DFT results

Q: What does LDA give for ordered Hf0.5Zr0.5IrCoCd in P-4m2, No. 115 (remark: doubtful: it includes the strain energy of another functional's geometry)?
A: The formation energy is -0.3 eV/atom.

Task: estimate the rSCAN result for Mg2 S3 Ta1 in P-3m1, No. 164 (remark: doubtful: it includes the strain energy of another functional's geometry).
Answer: formation energy -1.2 eV/atom

Q: What does PET-MAD-S 1.6+D3(BJ) (machine-learned potential) give for Ag1 Al1 P2 S5 Se1 in P1, No. 1?
A: The formation energy is -0.6 eV/atom.

Task: estimate the LDA result for ordered In0.25Ga0.75As0.25Sb0.75 in Amm2, No. 38.
Answer: formation energy -0.2 eV/atom

Q: What does PBEsol give for ordered Ga0.5Al0.5As0.25Sb0.75 in Fmm2, No. 42 (Aem2 atomic arrangement)?
A: The formation energy is -0.2 eV/atom.

Q: What does MACE-MPA-0 (machine-learned potential) give for Pb4Hg4S7Se in P3m1?
A: The formation energy is -0.3 eV/atom.

Task: estimate the LDA result for Ca1 Rb2 Sn1 Te4 in I-42m, No. 121 (remark: doubtful: it includes the strain energy of another functional's geometry).
Answer: formation energy -0.9 eV/atom

Q: What does SevenNet-0 (machine-learned potential) give for Al2 C2 Cr1 Hf3 in P3m1, No. 156?
A: The formation energy is -0.6 eV/atom.

Task: estimate the PET-OMat-S (machine-learned potential) result for YCo2Sb2 in I4/mmm.
Answer: formation energy -0.4 eV/atom

Q: What does r2SCAN give for ordered Hf0.5Zr0.5Ni4As2 in Cmmm, No. 65?
A: The formation energy is -0.6 eV/atom.

Task: estimate the PBEsol+D3(BJ) result for Bi2 O10 Se3 in C2/c, No. 15 (remark: doubtful: it includes the strain energy of another functional's geometry).
Answer: formation energy -0.8 eV/atom

Task: estimate the r²SCAN+rVV10 result for FeNiB2 in Imma (remark: doubtful: it includes the strain energy of another functional's geometry).
Answer: formation energy -0.2 eV/atom